Computed values

compound; symmetry; system; functional; remark; result
aqueous-phase [VOF(OH)(H2O)3]; -; distorted octahedral geometry, doublet spin state; ωB97M-V/SMD//B3LYP-D4 with no outer waters; -; "highest occupied MO energy -9.467 eV; lowest unoccupied MO energy (orbital may be spatially diffuse) 0.588 eV; continuum solvation energy -173.5 kJ mol⁻¹; molecular dipole moment 10.49 D"
Hf2Si2O5N2 in the amorphous state; -; reaction Hf-O + H2 → Hf-H + H-O of one molecule with one Hf-O bond, at one 1.96 Å bond picked for a low transition state, with the attacked Hf bonded to 4 O and 2 N, and the leaving O to 1 Si and 1 Hf at an angle of 131° to the bond; r2SCAN+rVV10; a learned potential made the glass; ΔZPE of the pre-reaction complex (vs. free molecule + bare glass) 0.17 eV
Cl-covered monoclinic HfO2(-111) with 2.3 terminal (on-top) and 6.9 bridging Cl per nm²; -; one impact of a neutral 15 eV Ar atom, incident along the normal, aimed at a point 0.1 Å from the highest atom, which is Cl, on a line that passes 0.07 Å from Cl 2.1 Å above the top and 0.70 Å from Hf 0.2 Å below the top, slab at 0 K, at the moment of the greatest force on the projectile; r2SCAN+rVV10 on r2SCAN geometries; "not checked against measurements; one trajectory, not a mean"; relative potential energy (reference: substrate at rest, projectile far from the surface) 7.82 eV
molybdenum carbide MoC; P-6m2; iron diffusing by the vacancy mechanism, substituting for C, as a complex with a vacant C site; DFT-r2SCAN; not checked against measurements; vacancy–solute binding energy, positive for attraction 0.27 eV
SiH3(NMe2) adsorbed on β-Si3N4(10-10) with 4.5 NH2 and 4.5 NH per nm²; -; 0.76 intact molecules per nm²; r2SCAN+rVV10; -; "deformation energy of the substrate 0.02 eV; energy cost of distorting the adsorbate from its free geometry to its adsorbed geometry 0.03 eV; adsorbate-slab interaction energy, excluding deformation energies -0.58 eV; ΔEc,nl on adsorption (nonlocal dispersion term) -0.31 eV"
gaseous ZrMeF; -; name: fluoro(methyl)zirconium; binary-encounter-Bethe (BEB) theory on G0W0 levels//ωB97X-D3(BJ); "not checked against measurements; a ground state's spin is unsure"; "total ionisation cross section σ_ion for 50 eV electrons 10.1 Å²; total ionisation cross section σ_ion for 70 eV electrons 10.4 Å²; total ionisation cross section σ_ion for 100 eV electrons 10.1 Å²; total ionisation cross section σ_ion for 200 eV electrons 7.99 Å²; total ionisation cross section σ_ion for 500 eV electrons 4.74 Å²; total ionisation cross section σ_ion for 1000 eV electrons 2.89 Å²"
a bilayer of HfSSe (Se-Hf-S from the bottom) on SnS2 in AbC BaC stacking; -; sites lettered from the bottom, anions in capitals, strained to a common lattice; optB86b-vdW; "not checked against measurements; sensitive to the choice of valence shells"; "total energy minus that of the AbC AcB-stacked structure -7.80 meV per unit cell; vdW gap d_vdW (atomic plane to atomic plane) 3.014 angstrom"
ZrAl3; I4/mmm; D023 structure, in shear on (010) along [100], other stresses relaxed; DFT-r2SCAN; -; "d(Zr–Al) of the most stretched bond at shear strain γ = 17.5% 3.148 angstrom; d(Zr–Al) of the most stretched bond at shear strain γ = 21% 3.224 angstrom; d(Zr–Al) of the most stretched bond at shear strain γ = 24.5% 3.304 angstrom; d(Zr–Al) of the most stretched bond at shear strain γ = 28% 3.387 angstrom; d(Zr–Al) of the most stretched bond at shear strain γ = 29.8% 3.430 angstrom; d(Zr–Al) of the most stretched bond at shear strain γ = 31.5% 3.482 angstrom"
the reaction Pt(CH3)2(CO)2(g) + 5/3 O3(g) → Pt(s) + 2/3 CO2(g) + 2 CO(g) + 5/3 O2(g) + 4/3 CH4(g) + 1/3 H2O(g); -; -; ωB97M-V with measured sublimation enthalpies; this method missed its lab check; ΔrH(298 K) -7.90 eV
a free-standing (211) film of 5 cation layers cut from antipolar orthorhombic (Pbca) ZrO2; -; indexed on a 10.1 × 5.3 × 5.1 Å cell, at -3% biaxial strain, bare; one-shot HSE06 on r2SCAN+rVV10 orbitals and geometries; "not checked against measurements; the k-mesh can miss a band edge"; electron affinity E_vac − EC (bulk EC, avg. of both faces) 2.21 eV
iodine-doped cubic ZnS (space group F-43m), 1.56% S-site substitution, 4.0×10²⁰ cm⁻³; -; neutral dopants in a periodic supercell, undoped r2SCAN lattice parameters, without SOC; LAK on r2SCAN geometries; the same calculation in HSE06 missed its lab check; "rigid-band blue shift of the absorption edge of the undoped host at the same electron density 0.742 eV; optical effective mass for the same electron doping modeled by a rigid Fermi-level shift in the undoped host 0.375 m_0; rigid-band unscreened plasma energy of the pristine host at equal electron density 1.21 eV"
the gas-phase protolysis Cu(P(CH3)3)Cp + N2H4 → Cu(P(CH3)3)(NH2NH) + CpH; -; -; transition-state theory with Eckart tunneling on PW6B95-D3(BJ)//ωB97X-D3(BJ); the same calculation in ωB97M-V missed its lab check on rates; "decadic logarithm of the reaction rate constant in cm³ per molecule per second at 100 °C in the high-pressure limit -28.7; decadic logarithm of the reaction rate constant in cm³ per molecule per second at 200 °C in the high-pressure limit -25.8; decadic logarithm of the reaction rate constant in cm³ per molecule per second at 300 °C in the high-pressure limit -23.8; decadic logarithm of the reaction rate constant in cm³ per molecule per second at 400 °C in the high-pressure limit -22.4"
GeS2 in the amorphous state; -; one Kr atom, most stable site in a single supercell, center 3.7 Å from the nearest unperturbed host atom, shortest guest–host distance d(Kr–S) = 3.71 Å; PBE0-D3(BJ) on r2SCAN+rVV10 geometries; "not checked against measurements; a learned potential made the glass"; solution energy E_sol (gas-phase reference, negative = bound) -0.34 eV
monoclinic Ga2O3; -; phosphorus atom occupying an oxygen lattice site (P_O), 4-fold Ga-coordinated O site, mean distance 2.01 Å, total magnetic moment 0 μB for q = +5 and 1 μB for q = +4; DFT-HSE06; "it has rearranged away from the named sites; the same atoms are lower as another defect; one charge is never the lowest (negative U); an unsure charge correction; from an extrapolated curve; such barriers missed their lab check, and real ones can be far lower"; "Eb,n (classical, CC diagram, q = +5 before capture) 0.06 eV; Marcus electron-capture barrier, q = +5 0.06 eV"
amorphous In-Ga oxide (In:Ga = 1:2); -; "O atom (bonded to 3 Ga; 3.59 Å from the defect) at an O vacancy (charge +2; the missing O was bonded to 1 In and 2 Ga; nearest metals Ga at 2.0 Å, Ga at 2.3 Å, In at 2.5 Å, Ga at 2.9 Å and Ga at 3.1 Å)"; HSE06 on r2SCAN geometries; "such values missed their lab check; a learned potential made the glass; the sign means little, as η is near 1"; C_Q (e²qQ/h) of ¹⁷O 5.34 MHz
CH3OH* → CH2OH* + H* on Ru(0001) precovered with 1.3 cod nm⁻²; -; 1.59 nm² cell, cod: 1,5-cyclooctadiene; rev-vdW-DF2; -; "dTS(C-H), breaking bond 1.48 angstrom; ν‡ (magnitude of the imaginary frequency, fixed slab) 952 cm^-1; net Bader charge of the adsorbate at the transition state -0.19 e; zero-point vibrational energy correction to the forward reaction barrier -0.17 eV"
substitutional NO on the S site in freestanding single-layer 1T-HfS2; -; -; DFT-HSE06; not checked against measurements; formation energy when neutral (from N2 gas, O2 gas and α-S) -0.39 eV
amorphous InGaZnO4 (cooled at 270 K/ps); -; O atom (neighbours Ga at 1.88 Å (which has 4 O), In at 2.08 Å (5 O), Zn at 2.28 Å (5 O), In at 2.36 Å (6 O)), defect-free, quenched sample 7, 1 eV broadening, energy scale calibrated to ZnO's measured peak; r2SCAN with a full core hole; "such values missed their lab check; a learned potential made the glass"; "rising-edge energy at 0.25 Mb in the O K-edge absorption spectrum 531.69 eV; centre of gravity of the oxygen K-edge X-ray absorption spectrum over 528–548 eV 538.41 eV; position of the 1st of 3 absorption peaks at the O K edge 533.9 eV; O K-edge absorption peak energy (2nd of 3 peaks) 537.1 eV; photon energy at the 3rd of 3 O K-edge absorption maxima 540.1 eV"
gaseous TMCTS; -; name: 2,4,6,8-tetramethylcyclotetrasiloxane; binary-encounter-Bethe (BEB) theory on G0W0 levels//ωB97X-D3(BJ); not checked against measurements; "total ionisation cross section σ_ion for 12 eV electrons 0.373 Å²; total ionisation cross section σ_ion for 15 eV electrons 2.93 Å²; total ionisation cross section σ_ion for 20 eV electrons 10.1 Å²; total ionisation cross section σ_ion for 30 eV electrons 20.6 Å²; total ionisation cross section σ_ion for 50 eV electrons 29.3 Å²; total ionisation cross section σ_ion for 70 eV electrons 31.3 Å²"
amorphous In-Ga-Zn oxide (In:Ga:Zn = 1:3:2); -; "O atom (bonded to 3 Ga; 2.55 Å from the defect) at an O vacancy with one H 2.6 Å away (charge -1; as H on metal; the missing O was bonded to 1 Ga and 3 Zn; the metals nearest to the vacant site are Ga at 1.5 Å, Zn at 1.7 Å, Zn at 1.8 Å, Zn at 3.0 Å and Ga at 3.3 Å)"; DFT-r2SCAN; "such values missed their lab check; a learned potential made the glass; metals trap two of the electrons, and in HSE06 such forms are almost never as stable as charge +1"; "C_Q (e²qQ/h) of ¹⁷O 4.02 MHz; EFG asymmetry parameter η 0.61"
a-InGaO (In:Ga = 1:5); -; O atom (neighbours Ga at 1.83 Å (which has 4 O), Ga at 1.92 Å (5 O), Ga at 2.05 Å (5 O)), pristine, quenched model 1, 1 eV broadening, energies calibrated against the measured ZnO peak; r2SCAN with half a core hole; "such values missed their lab check; a learned potential made the glass"; "rising-edge energy at 0.25 Mb in the O K-edge absorption spectrum 532.38 eV; centre of gravity of the oxygen K-edge X-ray absorption spectrum over 528–548 eV 539.19 eV; position of the 1st of 3 absorption peaks at the O K edge 534.6 eV; O K-edge absorption peak energy (2nd of 3 peaks) 541.6 eV; photon energy at the 3rd of 3 O K-edge absorption maxima 544.3 eV"
the reaction AlH(CH3)2* → AlH(CH3)* + CH3* on Al-terminated θ-CuAl2(001) precovered with 2.2 hfac per nm²; -; 1.83 nm² cell, hfac: hexafluoroacetylacetonate; rev-vdW-DF2; "this method missed its lab check on clean surfaces' barriers; counts from the reactant's rearranged layer; the search may have missed a lower arrangement of the layer"; ETS relative to the gas-phase reactant -1.17 eV
Ge dangling bond (backed by three O) with added O near the interface of GeO2 on Ge(001); -; at a depth of 3.6 Å in amorphous GeO2 from interface 2; HISS; "one site in one model; a nearby site is lower; a lower state of another sort isn't counted; the site was built around H, so may be tight; a lower structure may be missing; the passivant also bonds to other atoms; its rebonding leaves an atom further out short of a bond; not checked against measurements"; "passivation reaction energy referenced to molecular O2 (EF at Ge mid-gap, negative = exothermic) -2.55 eV; defect passivation reaction energy from H2O evolving H2, exothermic negative, EF at midgap of Ge 0.21 eV"
reaction [Co(C3H3O4)(H2O)5]²⁺ ⇌ [Co(C3H2O4)(H2O)4]⁺ + H2O + H⁺ in aqueous solution; -; ligand, in any protonation state: malonate; r2SCAN-D4/SMD//B3LYP-D4 with no outer waters and a literature proton hydration energy; "the same calculation in ωB97M-V/SMD missed its lab check; the method's mean absolute error on like measurements is 4.0 log units"; pKa value at 25 °C -6.9